Calculated properties

When La3Ga3Ge (Imm2) is calculated with HSE, the theoretical bandgap is 0.0 eV.